First-principles data

cesium titanium fluoride Cs₂TiF₆ in P-3m1, constrained to the Tl₂TiF₆ lattice by DFT-PBE -> calculated band gap 5.0 eV
Al3 As2 Sb1 in P3m1, -1.5% axial strain in the [0001] direction by GW (G0W0@PBE) -> calculated band gap 1.3 eV